DFT results

TiN (100), bare, reaction MoO2Cl2 → MoO2Cl* + Cl* at a full inhibitor layer of benzaldehyde (bound by benzaldehyde → benzaldehyde*; 2.2 per nm²), less one molecule per cell,, cell footprint 1.78 nm², gas pressure set to 10 Pa | transition-state theory on r2SCAN+rVV10 (remark: not checked against measurements; the product can fall back, so it assumes a further step that takes 1 s; with estimated vibrations) | base-10 logarithm of the per-site net rate in s⁻¹ at 250 °C, assuming no competing reactions: -8.5 | base-10 logarithm of the per-site net rate in s⁻¹ at 400 °C, assuming no competing reactions: -6.4 | base-10 logarithm of the per-site net rate in s⁻¹ at 550 °C, assuming no competing reactions: -5.0
a-MoO3 with 4.1 OH/nm² (Mo native oxide model), reaction [C2H5O]* + MoO2Cl2 → Cl* + [C2H5O]MoO2Cl at a full inhibitor layer of ethanol (bound by EtOH + OH* → C2H5O* + H2O; 3.4 per nm²), cell footprint 1.46 nm², gas pressure set to 10 Pa | transition-state theory on rev-vdW-DF2//r2SCAN+rVV10 (remark: not checked against measurements; a structure isn't fully relaxed; from a constrained structure, not a true saddle; one patch of a glass that a learned potential made; with estimated vibrations) | base-10 logarithm of the per-site net rate in s⁻¹ at 250 °C, assuming no competing reactions: 0.7 | base-10 logarithm of the per-site net rate in s⁻¹ at 400 °C, assuming no competing reactions: 0.3 | base-10 logarithm of the per-site net rate in s⁻¹ at 550 °C, assuming no competing reactions: 0.1
non-crystalline HfO2 with 6.7 surface OH groups per square nanometer, reaction SiMe3(NHSiMe3) → SiMe3* + NHSiMe3* (with one of the surface's OH pulled off it and onto the Si, so that the unit has no bond to the surface; SiMe3(NHSiMe3) = hexamethyldisilazane), cell footprint 1.19 nm², gas pressure set to 10 Pa | transition-state theory on HSE06-D3(BJ)//r2SCAN+rVV10 (remark: r2SCAN+rVV10 missed its lab check on sticking probabilities; a product has no bond to the surface, and might desorb; one patch of a glass that a learned potential made; the product can fall back, so it assumes a further step that takes 1 s; with estimated vibrations) | base-10 logarithm of the per-site net rate in s⁻¹ at 150 °C, assuming no competing reactions: -4.3 | base-10 logarithm of the per-site net rate in s⁻¹ at 250 °C, assuming no competing reactions: -6.1 | base-10 logarithm of the per-site net rate in s⁻¹ at 350 °C, assuming no competing reactions: -7.8 | base-10 logarithm of the per-site net rate in s⁻¹ at 450 °C, assuming no competing reactions: -9.0
pristine Cu(111), reaction HfCl4 → HfCl3* + Cl* at a full inhibitor layer of p-toluidine (bound by toluidine → C7H8N* + ½ H2; 4.0 per nm²), cell footprint 1.48 nm², gas pressure set to 10 Pa | transition-state theory on r2SCAN+rVV10 (remark: not checked against measurements; from a constrained structure, not a true saddle; the inhibitors move aside, over an unknown barrier; the product can fall back, so it assumes a further step that takes 1 s; the top may be a constrained point on the way into the layer; with estimated vibrations) | base-10 logarithm of the per-site net rate in s⁻¹ at 150 °C, assuming no competing reactions: -11.4 | base-10 logarithm of the per-site net rate in s⁻¹ at 250 °C, assuming no competing reactions: -11.5 | base-10 logarithm of the per-site net rate in s⁻¹ at 350 °C, assuming no competing reactions: -11.6
bare Ru(0001), reaction Ru(tmm)(CO)3 → Ru(tmm)(CO)2* + CO* (Ru(tmm)(CO)3 = tricarbonyl(trimethylenemethane)ruthenium) at a full inhibitor layer of acetone (bound by acetone → C3H5O* + ½ H2; 4.4 per nm²), 1.57 nm² cell, gas at 10 Pa | transition-state theory on r2SCAN+rVV10 (remark: not checked against measurements; from a constrained structure, not a true saddle; the inhibitors move aside, over an unknown barrier; the top may be a constrained point on the way into the layer; with estimated vibrations) | base-10 logarithm of the per-site net rate in s⁻¹ at 150 °C, assuming no competing reactions: 2.2 | base-10 logarithm of the per-site net rate in s⁻¹ at 250 °C, assuming no competing reactions: 1.6 | base-10 logarithm of the per-site net rate in s⁻¹ at 350 °C, assuming no competing reactions: 1.3
amorphous WO3 with 4.1 OH per nm² (a model of tungsten's native oxide), carrying the product of O-H* + Ru(EtCp)(NC4H4) → O-Ru(EtCp)* + pyrrole, reaction Ru(EtCp)* + H2 → RuH(EtCp)* + H* (with that H on an atom that held the fragment), cell footprint 1.46 nm², gas pressure set to 10 Pa | transition-state theory on HSE06-D3(BJ)//r2SCAN+rVV10 (remark: not checked against measurements; includes a rearrangement of the surface; one patch of a glass that a learned potential made; the product can fall back, so it assumes a further step that takes 1 s; the reference surface relaxed to a lower form) | base-10 logarithm of the per-site net rate in s⁻¹ at 150 °C, assuming no competing reactions: -14.8 | base-10 logarithm of the per-site net rate in s⁻¹ at 250 °C, assuming no competing reactions: -13.9 | base-10 logarithm of the per-site net rate in s⁻¹ at 350 °C, assuming no competing reactions: -13.4 | base-10 logarithm of the per-site net rate in s⁻¹ at 450 °C, assuming no competing reactions: -12.9
pristine W(110), reaction Al(iBu)3 → Al(iBu)2* + iBu* (Al(iBu)3 = triisobutylaluminium) at a full inhibitor layer of (dimethylamino)trimethylsilane (bound by SiMe3(NMe2) → SiC5H14N* + ½ H2; 2.0 per nm²), cell footprint 1.48 nm², gas pressure set to 10 Pa | transition-state theory on rev-vdW-DF2//r2SCAN+rVV10 (remark: not checked against measurements; from a constrained structure, not a true saddle; the inhibitors move aside, over an unknown barrier; the product can fall back, so it assumes a further step that takes 1 s; with estimated vibrations) | base-10 logarithm of the per-site net rate in s⁻¹ at 150 °C, assuming no competing reactions: -27.0 | base-10 logarithm of the per-site net rate in s⁻¹ at 250 °C, assuming no competing reactions: -25.0 | base-10 logarithm of the per-site net rate in s⁻¹ at 350 °C, assuming no competing reactions: -23.6
non-crystalline SiO2 with 4.1 surface OH groups per square nanometer, reaction O-[C3H9Si]* + AlHMe2 → O-AlHMe* + [C3H9Si]Me (AlHMe2 = hydridodimethylaluminium) at a full inhibitor layer of (dimethylamino)trimethylsilane (bound by SiMe3(NMe2) + H* → SiC3H9* + C2H7N; 2.8 per nm²), less one molecule per cell,, cell footprint 1.45 nm², gas pressure set to 10 Pa | transition-state theory on optB88-vdW//r2SCAN+rVV10 (remark: not checked against measurements; one patch of a glass that a learned potential made; the slab has a lower form; with estimated vibrations) | base-10 logarithm of the per-site net rate in s⁻¹ at 150 °C, assuming no competing reactions: -10.2 | base-10 logarithm of the per-site net rate in s⁻¹ at 250 °C, assuming no competing reactions: -8.5 | base-10 logarithm of the per-site net rate in s⁻¹ at 350 °C, assuming no competing reactions: -7.4
SiC (4H polytype, (0001) surface, one OH bound to each top Si), reaction O-H* + HfCp(NMe2)3 → O-Hf(C5H5)(NMe2)2* + HNMe2 (HfCp(NMe2)3 = (cyclopentadienyl)tris(dimethylamido)hafnium), cell footprint 0.98 nm², gas pressure set to 10 Pa | transition-state theory on optB88-vdW//r2SCAN+rVV10 (remark: r2SCAN+rVV10 missed its lab check on sticking probabilities; a higher saddle may lie on the way; on the hexagonally stacked one of this polytype's two terraces) | base-10 logarithm of the per-site net rate in s⁻¹ at 150 °C, assuming no competing reactions: 4.1 | base-10 logarithm of the per-site net rate in s⁻¹ at 250 °C, assuming no competing reactions: 3.2 | base-10 logarithm of the per-site net rate in s⁻¹ at 350 °C, assuming no competing reactions: 2.2 | base-10 logarithm of the per-site net rate in s⁻¹ at 450 °C, assuming no competing reactions: 1.4
bare amorphous Al2O3 surface, reaction Ru(tmm)(CO)3 → RuC7H6O3* (in which its C bonds to the surface's O; Ru(tmm)(CO)3 = tricarbonyl(trimethylenemethane)ruthenium), cell footprint 1.11 nm², gas pressure set to 10 Pa | transition-state theory on ωB97M-V//r2SCAN+rVV10 (remark: r2SCAN+rVV10 missed its lab check on sticking probabilities; one patch of a glass that a learned potential made; the adsorbed molecule has a nearly broken bond; the product can fall back, so it assumes a further step that takes 1 s; with estimated vibrations) | base-10 logarithm of the per-site net rate in s⁻¹ at 150 °C, assuming no competing reactions: -1.8 | base-10 logarithm of the per-site net rate in s⁻¹ at 250 °C, assuming no competing reactions: -3.3 | base-10 logarithm of the per-site net rate in s⁻¹ at 350 °C, assuming no competing reactions: -5.1 | base-10 logarithm of the per-site net rate in s⁻¹ at 450 °C, assuming no competing reactions: -6.4
non-crystalline Ta2O5 with 4.7 surface OH groups per square nanometer, reaction O-H* + Ru(cymene)(chd) → O-Ru(cymene)(chd·H)* (Ru(cymene)(chd) = (1,3-cyclohexadiene)(p-cymene)ruthenium), cell footprint 1.27 nm², gas pressure set to 10 Pa | transition-state theory on rev-vdW-DF2//r2SCAN+rVV10 (remark: this method missed its lab check on sticking probabilities; a lower path may exist; one patch of a glass that a learned potential made; other bonds change too; the product can fall back, so it assumes a further step that takes 1 s; the slab has a lower form) | base-10 logarithm of the per-site net rate in s⁻¹ at 150 °C, assuming no competing reactions: -8.4 | base-10 logarithm of the per-site net rate in s⁻¹ at 250 °C, assuming no competing reactions: -10.0 | base-10 logarithm of the per-site net rate in s⁻¹ at 350 °C, assuming no competing reactions: -11.1 | base-10 logarithm of the per-site net rate in s⁻¹ at 450 °C, assuming no competing reactions: -11.9
MoO2Br2-reacted AlN(0001) (N-H* → N-MoO2Br*, HBr byproduct) with an initial termination of NH2 on 3/4 and NH3 on 1/4 of the top Al sites, reaction MoO2Br* + H2 → MoHOBr(OH)*, cell footprint 1.00 nm², gas pressure set to 10 Pa | transition-state theory on HSE06-D3(BJ)//r2SCAN+rVV10 (remark: not checked against measurements; the adsorbed and transition states count from slightly different forms of the surface; the polar slab has an unscreened field; the precursor's own reaction is doubtful; the product can fall back, so it assumes a further step that takes 1 s; the reference surface relaxed to a lower form; with estimated vibrations) | base-10 logarithm of the per-site net rate in s⁻¹ at 150 °C, assuming no competing reactions: -18.7 | base-10 logarithm of the per-site net rate in s⁻¹ at 250 °C, assuming no competing reactions: -17.0 | base-10 logarithm of the per-site net rate in s⁻¹ at 350 °C, assuming no competing reactions: -15.9 | base-10 logarithm of the per-site net rate in s⁻¹ at 450 °C, assuming no competing reactions: -15.1
(0001) surface of β-Si3N4 with 6.0 OH and 6.0 NH groups per square nanometre, reaction O-H* + MoCl5 → O-MoCl4* + HCl at a full inhibitor layer of bis(dimethylamino)dimethylsilane (bound by SiMe2(NMe2)2 + H* → SiC4H12N* + C2H7N; 2.0 per nm²), cell footprint 1.50 nm², gas pressure set to 10 Pa | transition-state theory on optB88-vdW//r2SCAN+rVV10 (remark: not checked against measurements; the slab has a lower form; with estimated vibrations) | base-10 logarithm of the per-site net rate in s⁻¹ at 250 °C, assuming no competing reactions: -16.2 | base-10 logarithm of the per-site net rate in s⁻¹ at 400 °C, assuming no competing reactions: -12.7 | base-10 logarithm of the per-site net rate in s⁻¹ at 550 °C, assuming no competing reactions: -10.5
Cu2O(100) with bridging OH at an areal density of 5.6/nm², standing in for copper's native oxide, reaction O-[C4H12NSi]* + HfCl4 → O-HfCl3* + [C4H12NSi]Cl at a full inhibitor layer of bis(dimethylamino)dimethylsilane (bound by SiMe2(NMe2)2 + H* → SiC4H12N* + C2H7N; 1.4 per nm²), less one molecule per cell,, cell footprint 1.43 nm², gas pressure set to 10 Pa | transition-state theory on HSE06-D3(BJ)//r2SCAN+rVV10 (remark: not checked against measurements; with estimated vibrations) | base-10 logarithm of the per-site net rate in s⁻¹ at 150 °C, assuming no competing reactions: -13.6 | base-10 logarithm of the per-site net rate in s⁻¹ at 250 °C, assuming no competing reactions: -8.5 | base-10 logarithm of the per-site net rate in s⁻¹ at 350 °C, assuming no competing reactions: -5.0
Si(100)-(2×1), with one H on each dimer atom, reaction MoO2Cl2 → MoOCl2* + O*, 1.18 nm² cell, gas at 10 Pa | transition-state theory on rev-vdW-DF2//r2SCAN+rVV10 (remark: this method missed its lab check on sticking probabilities; a lower, reacted state exists; a spin crossing wasn't calculated; a structure isn't fully relaxed; the path was followed in a higher electronic state; the product can fall back, so it assumes a further step that takes 1 s; with estimated vibrations) | base-10 logarithm of the per-site net rate in s⁻¹ at 150 °C, assuming no competing reactions: -9.3 | base-10 logarithm of the per-site net rate in s⁻¹ at 250 °C, assuming no competing reactions: -7.8 | base-10 logarithm of the per-site net rate in s⁻¹ at 350 °C, assuming no competing reactions: -8.2 | base-10 logarithm of the per-site net rate in s⁻¹ at 450 °C, assuming no competing reactions: -8.8
(110)-oriented Mo with a (2×1) superstructure of O in threefold hollows (one O per two surface Mo atoms), reaction MoO2Cl2 → MoO2Cl* + Cl* at a full inhibitor layer of butanethiol (bound by BuSH → C4H9S* + ½ H2; 5.0 per nm²), cell footprint 1.82 nm², gas pressure set to 10 Pa | transition-state theory on r2SCAN+rVV10 (remark: not checked against measurements; from a constrained structure, not a true saddle; the inhibitors move aside, over an unknown barrier; the product can fall back, so it assumes a further step that takes 1 s; the top may be a constrained point on the way into the layer; with estimated vibrations) | base-10 logarithm of the per-site net rate in s⁻¹ at 250 °C, assuming no competing reactions: -13.9 | base-10 logarithm of the per-site net rate in s⁻¹ at 400 °C, assuming no competing reactions: -14.1 | base-10 logarithm of the per-site net rate in s⁻¹ at 550 °C, assuming no competing reactions: -14.2
amorphous TiO2 with 4.1 OH per nm² after the reaction O-H* + Mo(PhEt)2 → O-Mo(PhEt)(PhEt·H)*, reaction Mo(PhEt)(PhEt·H)* + H2 → MoH(PhEt)(PhEt·H)* + H* (with that H on an atom that held the fragment), cell footprint 1.46 nm², gas pressure set to 10 Pa | transition-state theory on optB88-vdW//r2SCAN+rVV10 (remark: not checked against measurements; a by-product's leaving isn't counted; a lower path may exist; a product has no bond to the surface, and might desorb; one patch of a glass that a learned potential made; other bonds change too; the precursor's own reaction is doubtful; the product can fall back, so it assumes a further step that takes 1 s; with estimated vibrations) | base-10 logarithm of the per-site net rate in s⁻¹ at 150 °C, assuming no competing reactions: -12.6 | base-10 logarithm of the per-site net rate in s⁻¹ at 250 °C, assuming no competing reactions: -12.2 | base-10 logarithm of the per-site net rate in s⁻¹ at 350 °C, assuming no competing reactions: -11.9 | base-10 logarithm of the per-site net rate in s⁻¹ at 450 °C, assuming no competing reactions: -11.7
OH-terminated wz-CoO(0001), 5.7 bridge-bonded OH per nm², a model for cobalt's native oxide, reaction C4H12NOSi* + H* → C4H13NOSi at a full inhibitor layer of bis(dimethylamino)dimethylsilane (bound by SiMe2(NMe2)2 + H* → SiC4H12N* + C2H7N; 2.8 per nm²), 1.40 nm² supercell | transition-state theory on r2SCAN+rVV10 (remark: this method missed its lab check on layers' densities and losses; the saddle may be that of another motion) | base-10 logarithm of the per-site net rate in s⁻¹ at 150 °C, assuming no competing reactions: -11.0 | base-10 logarithm of the per-site net rate in s⁻¹ at 250 °C, assuming no competing reactions: -5.0 | base-10 logarithm of the per-site net rate in s⁻¹ at 350 °C, assuming no competing reactions: -1.2 | base-10 logarithm of the per-site net rate in s⁻¹ at 450 °C, assuming no competing reactions: 1.1
clean (111) face of CoSi2 exposing a Si-Co-Si triple layer, reaction MoCl5 → MoCl4* + Cl* at a full inhibitor layer of (dimethylamino)trimethylsilane (bound by SiMe3(NMe2) → SiC5H14N* + H*; 2.7 per nm²), cell footprint 1.10 nm², gas pressure set to 10 Pa | transition-state theory on rev-vdW-DF2//r2SCAN+rVV10 (remark: not checked against measurements; from a constrained structure, not a true saddle; includes a rearrangement of the surface; other bonds change too; the adsorbed precursor is ionized, so this holds only at about one per cell; the inhibitors move aside, over an unknown barrier; the product can fall back, so it assumes a further step that takes 1 s; the top may be a constrained point on the way into the layer; with estimated vibrations) | base-10 logarithm of the per-site net rate in s⁻¹ at 250 °C, assuming no competing reactions: 1.3 | base-10 logarithm of the per-site net rate in s⁻¹ at 400 °C, assuming no competing reactions: -1.7 | base-10 logarithm of the per-site net rate in s⁻¹ at 550 °C, assuming no competing reactions: -4.0
unpassivated (010)-oriented NiSi (Pnma axes, with b the smallest lattice constant), reaction MoCl5 → MoCl4* + Cl* at a full inhibitor layer of butanethiol (bound by BuSH → C4H9S* + H*; 4.4 per nm²), cell footprint 1.13 nm², gas pressure set to 10 Pa | transition-state theory on optB88-vdW//r2SCAN+rVV10 (remark: not checked against measurements; each molecule is taken to wait as the bound ion; other bonds change too; the adsorbed precursor is ionized, so this holds only at about one per cell; the product can fall back, so it assumes a further step that takes 1 s; the slab has a lower form; with estimated vibrations) | base-10 logarithm of the per-site net rate in s⁻¹ at 250 °C, assuming no competing reactions: -9.4 | base-10 logarithm of the per-site net rate in s⁻¹ at 400 °C, assuming no competing reactions: -9.3 | base-10 logarithm of the per-site net rate in s⁻¹ at 550 °C, assuming no competing reactions: -10.1
hydroxylated ZrO2(-111) in the monoclinic phase, with 4.5 bridging OH/nm², reaction O-H* + MoO2(acac)2 → O-MoO2(acac)* + Hacac (MoO2(acac)2 = bis(acetylacetonato)dioxomolybdenum), cell footprint 1.33 nm², gas pressure set to 10 Pa | transition-state theory on rev-vdW-DF2//r2SCAN+rVV10 (remark: this method missed its lab check on sticking probabilities; includes a rearrangement of the surface; with estimated vibrations) | base-10 logarithm of the per-site net rate in s⁻¹ at 150 °C, assuming no competing reactions: 4.1 | base-10 logarithm of the per-site net rate in s⁻¹ at 250 °C, assuming no competing reactions: 4.0 | base-10 logarithm of the per-site net rate in s⁻¹ at 350 °C, assuming no competing reactions: 3.5 | base-10 logarithm of the per-site net rate in s⁻¹ at 450 °C, assuming no competing reactions: 2.7